Calculated properties

[PBEsol ΔSCF on HSE06 geometries] SiO₂ on InGaZnO₄ (both amorphous, model 2), O atom (bonded to 1 H at 0.97 Å, 1 Ga at 1.99 Å, 1 Zn at 2.17 Å and 1 In at 2.20 Å; bonded to the added H; 3.2 Å into the amorphous InGaZnO4 from the interface) at Cu on Ga's site with added H (charge 0; spin moment 1 μB; 3.6 Å into the amorphous InGaZnO4 from the interface) in a stack (remark: atoms' shifts narrowly missed their lab check; one small model of the interface; the mean of any spin-split line; a lower structure may be missing): ΔBE (O 1s, same atom, with defect minus without) = 1.95 eV
[LDA] O-doped wurtzite Al₀.₇₅Sc₀.₂₅N with O on 6.25% of anion sites and charge-compensating vacancies on 2.08% of cation sites, (0001)-oriented film at -3% epitaxial strain, biaxial, one Al₃₅Sc₁₂N₄₅O₃ special quasirandom structure, uniform switching through the hexagonal layered (h-BN-type) phase (remark: not checked against measurements): energy barrier to polarisation reversal, ΔE_b = 469.8 meV per formula unit, total energy change on polarization reversal with the dopant configuration frozen = 9.4 meV per formula unit
[harmonic transition-state theory on RPBE//rev-vdW-DF2] chlorine transfer to the surface (WO₂Cl₂* → WO₂Cl* + Cl*) on tetragonal WSi₂(112) with Si termination and an initial Cl adatom density of 8.0 nm⁻², surface cell area 1.24 nm² (remark: the surface itself rearranges; the layer rearranges into a higher form than its reference, and a lower one may exist; an adsorbed state may be short-lived; the layer has a lower arrangement that the search missed; the saddle has no imaginary mode on a rigid slab; may include a further rebuilding of the surface; may be too fast, as any rise to the separated fragments isn't counted; the reactant is unbound in this method, so this means little): lg(k_fwd/s⁻¹) at 200 °C = 10.8, lg(k_fwd/s⁻¹) at 300 °C = 11.1, lg(k_fwd/s⁻¹) at 400 °C = 11.3
[r2SCAN] alpha-Al₂O₃, chlorine–chlorine defect pair (Cl_O–Cl_O), lowest-energy configuration for each charge state (remark: not checked against measurements): lowest diagonal component of the elastic dipole tensor in its principal axes, for charge state +2 and a Fermi level at the valence band edge (positive if it swells the crystal) = 28.3 eV, intermediate principal component of the defect elastic dipole in charge state +2, Fermi energy at the valence-band maximum, positive for a defect that expands the host = 34.1 eV, largest principal value of the elastic dipole tensor in charge state +2 with the Fermi level at the VBM (positive for lattice expansion) = 57.9 eV
[r2SCAN-D4/SMD//B3LYP-D4] the aqueous cleavage of the Si-O bond of Si(OSiH3)2(O⁻)-OSiH3 (a cluster model of SiO2 in an alkali) by water (helped by H3PO4), 3 further explicit waters, etchant at 1 mol/L, associative path (remark: this method missed its lab check): G(product complex) − G(separated reactants) at 25 °C = -43.2 kJ mol⁻¹
[r2SCAN] oxygen diffusion along the CSL heterointerface of Mo(110) and N-terminated TaN(0001) in the WC structure, surface cell ratio 15:14, misorientation 0.4°, ε1 = 1.4% and ε2 = -0.7% in TaN (remark: this method missed its lab check; an idealized interface; metastable, as the host can rebuild around the defect): [1̄11] diffusion activation energy, migration plus any defect formation = 2.24 eV, [11̄2] diffusion activation energy, migration plus any defect formation = 1.92 eV
[HSE06] alpha-GaN, oxygen–vacancy defect pair (O_N–Va_N), charge +1, spin 1/2, about Cs symmetry, nucleus: Ga with 3 N at 1.94 to 1.97 Å, 3.12 Å from the atom with the most spin, mean of 2 alike (remark: the isotropic part lacks core polarization): ⁶⁹Ga A-tensor eigenvalue of least magnitude = 594 MHz, intermediate-magnitude principal value of the ⁶⁹Ga hyperfine tensor = 596 MHz, principal value of A(⁶⁹Ga) with the greatest magnitude = 690 MHz
[binary-encounter-Bethe (BEB) theory on G0W0 levels//ωB97X-D3(BJ)] gaseous SnH3Me, name: trihydrido(methyl)tin (remark: not checked against measurements): total cross section for ionization by electron impact at 100 eV = 8.03 Å², total cross section for ionization by electron impact at 200 eV = 5.97 Å², total cross section for ionization by electron impact at 500 eV = 3.33 Å², total cross section for ionization by electron impact at 1000 eV = 1.97 Å²
[PBEsol] Nb_5 cluster adsorbed on a freestanding MoS₂ monolayer with a top-side S vacancy concentration of 1/16, putative global minimum, unreacted with the surface (remark: the same calculation in r2SCAN+rVV10 missed its lab check; rests on an intact structure that is metastable against reacting with the surface): E/atom above the bulk metal = 1.89 eV
[r2SCAN+rVV10] organosilicate glass (SiCOH) with CH3/Si = 1 (Si₂₂C₂₂O₃₃H₆₆ model), reaction Si-CH3 + CH3OH → Si-OCH3 + CH4 of one molecule with one Si-CH3 bond, one typical bond, r = 1.84 Å, θ(Si–C–X) = 110°/111°/112°, nearest neighbors of attacked Si: 3 O and 1 C, of leaving C: 3 H and 1 Si (remark: this method missed its lab check on reaction energies; the glass is a bond-switching model): E_products − E_reactants (free molecule and empty glass as reactants, byproduct removed to the gas phase) = -1.21 eV
[LDA] rock-salt ZnO co-doped with 16.7 at.% Na and 16.7 at.% Ga (cation basis), zero stress, one Zn₃₂Na₈Ga₈O₄₈ special quasirandom structure (SQS) (remark: the same calculation in r2SCAN+rVV10 missed its lab check): E − E_wz = 48.3 meV per formula unit
[HSE06] tetragonal GeO₂, germanium-site osmium (Os_Ge), charge 0, spin 1, about D2h symmetry, nucleus: Os with 6 O at 1.95 to 1.97 Å, part of the defect and with the most spin (remark: transition-metal guests' couplings missed their lab check; much of the isotropic part may be the PAW potential's error; the PAW potential made test molecules' isotropic parts too large; the orbital term is left out, and may be large; the isotropic part lacks core polarization; in a test radical the isotropic part was over 25% off the all-electron value): ¹⁸⁹Os isotropic hyperfine coupling constant = -365 MHz
[r2SCAN+rVV10] (001)-oriented polar orthorhombic ZrO₂ (space group Pca2_1) between short-circuited (110)-oriented tungsten electrodes, 8 cation planes thick, bcc W strained to fit the film, abrupt single-domain model, polarization counted from cubic fluorite, with 1/2 H added for each outermost cation at its top interface, polarized toward the top interface (remark: not checked against measurements; includes any change in the interface's reconstruction): H uptake energy of the interface relative to the stoichiometric interface and H₂ at 0 K, uncorrected = -0.70 eV per H added
[r2SCAN on HSE06 geometries] HfSiO₄ in I4₁/amd, No. 141, silicon–vacancy defect pair (Si_Hf–Va_Hf), charge -1, spin 1/2, about C1 symmetry, nucleus: Hf with 8 O at 1.98 to 2.36 Å, 2.36 Å from the atom with the most spin: site spin magnetisation (Voronoi-cell integration) = -0.009 electrons
[r2SCAN] near-interfacial V_O defect with one H atom added, a-La₂O₃ on a-SiO₂, a-La₂O₃ side of interface 1, d = 3.1 Å (remark: one site in one model; not checked against measurements): binding energy of H relative to a free H atom (positive if bound), charge state +1 before and after binding = 3.47 eV, binding energy of H relative to a free H atom (positive if bound), charge state 0 before and after binding = 3.47 eV
[PBE0-D3(BJ)//ωB97X-D3(BJ)] intermediate of the gas-phase protolysis TaI5 + (CH3)2NNH2 → Ta(CH3N(CH3)NH)I4 + HI, spin multiplicity 1, reacting bonds limited to the existing H-N and the new Ta-N (remark: not checked against measurements): ΔH(298 K) relative to separated reactants = -45.0 kJ mol⁻¹
[rev-vdW-DF2] bare Cu(100), ordered monolayer of the carboxylic acid C12H22O2 (R-COOH → RCOO* + ½ H2, R = undec-10-enyl), 3.94 molecules per nm², 1 per cell (remark: not checked against measurements): average reaction energy per adsorbate (uncoated surface and gas as reference, negative = favourable) = -1.72 eV, areal reaction energy ΔE/A (uncoated surface and gas as reference, ΔE < 0 favorable) = -6.8 eV/nm², WF of the uncoated surface = 4.84 eV
[HISS] extra H atom at an interstitial site near the amorphous Al₂O₃/amorphous Si₃N₄ interface, 4.0 Å inside a-Si₃N₄ from interface 2, N coordination number 1 (q = +1) and 1 (q = -1) (remark: one site in one model; the H stays a proton, with its electrons on the stack's own atoms; the same calculation in HSE06 missed its lab check): spacing of the (q/q−1) and (q+1/q) charge transition levels, U_eff = ε(q/q−1) − ε(q+1/q), at q = 0 = -4.93 eV
[r2SCAN+rVV10] GaAlSb₂ in P4̄m2, No. 115, gallium-site copper (Cu_Ga), chemically ordered alloy (remark: the spin is unsure): number of unpaired electrons per defect of charge -1 = 1, number of unpaired electrons per defect of charge -2 = 0.0, on-site magnetic moment of Cu in the -1 charge state, integrated over the PAW sphere = 0.11 Bohr magnetons
[HSE06] extra O atom at an interstitial site near the amorphous HfO₂/amorphous Al₂O₃ interface, d = 3.1 Å from interface 1 into a-HfO₂, first shell: 2 Hf / 1 O (charge +2), 3 Hf (charge -2) (remark: one site in one model; includes a wider rearrangement of the stack; the defect moves or rebonds away from this site; not converged with the cell's size; this method missed its lab check): E(0/-2) − E_V, with E_V of amorphous HfO₂ = 1.50 eV, E_c − E(0/-2), amorphous HfO₂ = 4.05 eV, E(0/-2) − E_V, with E_V of amorphous Al₂O₃ = 1.67 eV, E_c − E(0/-2), amorphous Al₂O₃ = 3.77 eV
[r2SCAN] a-GaZnO (Ga:Zn = 1:5), O atom (bonded to 1 Ga and 2 Zn at 1.83 to 1.98 Å) (the lower in coupling of 2 such), sample 5, generated by quenching, no defect introduced (remark: such values missed their lab check; a learned potential made the glass): ¹⁷O NMR quadrupolar coupling parameter C_Q = -4.94 MHz, electric field gradient asymmetry parameter = 0.77
[r2SCAN+rVV10] amorphous HfO2 with 6.7 OH per nm², surface Hf atom (bonded to 6 O, and to O of the adsorbate; 3.0 Å below the adsorbate-free surface's top heavy atom) beside the adsorbed product of the step O-Hf(C5H5)(NMe2)2* + H2O → O-Hf(C5H5)(NMe2)(OH)* + HNMe2 (earlier: HfCp(NMe2)3 binds at O-H and loses NMe2 as HNMe2), coverage 0.84 per nm² (remark: one small patch, and a learned potential made the glass; the product may have lower forms): shortest Hf–O bond = 2.08 angstrom, largest bond length d(Hf–O) = 2.28 angstrom, length of the Hf-O bond to the adsorbed species = 2.17 angstrom
[G0W0@ωB97X-D3(BJ)//ωB97X-D3(BJ)] gaseous GaCl(OiPr), name: chloro(isopropoxo)gallium (remark: not checked against measurements): binding energy of occupied level 25, counted from the highest, with levels of like energy grouped = 30.6 eV
[HSE06 on r2SCAN geometries] a-InGaO (In:Ga = 1:2), O atom (bonded to 1 In and 2 Ga at 1.85 to 2.05 Å), sample 4, generated by quenching, no defect introduced (remark: such values missed their lab check; a learned potential made the glass): ¹⁷O NMR quadrupolar coupling parameter C_Q = 5.44 MHz
[HSE06 on r2SCAN+rVV10 geometries] AlN:Ca,Sn (16.7 and 16.7 cat%, respectively), layered hexagonal structure with the layers fixed flat, zero stress, one Al₃₂Ca₈Sn₈N₄₈ special quasirandom structure (SQS) (remark: not checked against measurements): valence band offset relative to the wurtzite phase (anion-aligned) = 0.37 eV, conduction-band offset relative to the wurtzite phase, aligned at the anions = 0.30 eV
[r2SCAN with a full core hole] a-InGaZnO (In:Ga:Zn = 3:2:1), O atom (neighbours Ga at 1.85 Å (which has 4 O), In at 2.12 Å (5 O), In at 2.25 Å (6 O)), pristine, quenched model 8, 1 eV broadening, energies calibrated against the measured ZnO peak (remark: not checked against measurements; a learned potential made the glass): σ_peak (O K-edge absorption, 1st of 3 peaks) = 1.01 Mb, O K-edge absorption cross section at the 2nd of 3 peaks = 0.81 Mb, photoabsorption cross-section σ at the 3rd of 3 O K-edge peaks = 0.37 Mb
[HSE06] InGaZnO₄ in P2/m, No. 10, lithium–fluorine defect pair (Li_Zn–Fᵢ), Ga and Zn ordered in rows, charge +1, spin 3/2, about C1 symmetry, nucleus: Zn with 4 O at 1.94 to 1.98 Å, 4.22 Å from the atom with the most spin (remark: the isotropic part lacks core polarization): smallest-magnitude principal value of the ⁶⁷Zn hyperfine tensor = -7.25 MHz, principal component of A(⁶⁷Zn) with the second-largest absolute value = -8.54 MHz, ⁶⁷Zn principal hyperfine coupling constant (largest in magnitude) = -9.27 MHz
[PBEsol on HSE06 geometries] cubic Y₂O₃, vacancy–hydrogen defect pair (Va_Y–Hᵢ), charge -1, spin 1/2, on the Y site with 6 O at a mean 2.28 Å, about C1 symmetry, nucleus: O with 3 Y at 2.15 to 2.19 Å, 3.25 Å from the atom with the most spin, mean of 2 alike (remark: this charge is never the stable one): isotropic part of the ¹⁷O hyperfine tensor = -3.49 MHz, axial component of the ¹⁷O hyperfine tensor, (A∥ − A_iso)/2 = -9.18 MHz, eQV_zz/h at the ¹⁷O nucleus = -2.03 MHz, site spin magnetisation (Voronoi-cell integration) = 0.063 electrons
[HSE06-D3(BJ) on r2SCAN+rVV10 geometries] AbC AcB-stacked SnSSe on HfSe₂, with SnSSe ordered S-Sn-Se from the bottom, stacking written from the bottom layer up, anion sites capitalized, lattice mismatch fully accommodated by strain (remark: not checked against measurements): potential step (top vacuum minus bottom vacuum) = 310.7 mV
[HISS] A-type La₂O₃, lanthanum-site chromium (Cr_La), overall spin moment 0 μB when the defect charge is +3, 1 μB when it is +2 (remark: this method missed its lab check): (+3/+2) triple donor level above the valence band = 0.92 eV, (+3/+2) triple donor level below the conduction band = 4.98 eV
[r2SCAN on HSE06 geometries] diamond cubic Si, carbon–tellurium defect pair (C_Si–Te_Si), +1 charge state, S = 1/2, near-C3v symmetry (remark: sensitive to the k-mesh): net spin magnetization summed over all C sites = 0.58 electrons, net spin magnetization summed over all Si sites = 0.37 electrons, net spin magnetization summed over all Te sites = 0.05 electrons
[HSE06] threefold-coordinated C atom with one dangling bond and three Si neighbours, near the interface between SiO₂ and the polar (0001) and (000-1) faces of 4H-SiC (model no. 2), 0.8 Å into the 4H-SiC from interface 2, the C face, (000-1), of 4H-SiC against SiO2, total charge 0, reaction: C• + H2 → C-H + H (remark: one path at one site in one model; this method missed its lab check): back-reaction barrier, E_b,rev = 0.16 eV